* epsilon-indium monoselenide (P-6m2), As dopant on a Se site (site 1 of 2), 25% As doping: PBE+D3(BJ) computed electronic gap between occupied and empty levels 0.000 eV
* C54 TiSi2 (Fddd): RPBE N(E) within ~0.2 eV of EF 0.373 states/eV per atom
* Zr2IrPdNi4Si8 (Pm): DFT-PBEsol mass per unit volume 6.977 g/cm3, average nearest-neighbor distance ⟨dNN⟩ 2.364 Å, length of lattice vector a 5.366 Å, unit-cell edge length b 3.634 Å, length of lattice vector c 11.56 Å, ∠(a, c) of the conventional cell 96.65 deg
* half-Heusler MnNiSb (F-43m), (110) surface plane, d_slab = 6.3 Å: DFT-PBE specific surface energy 1.21 J/m^2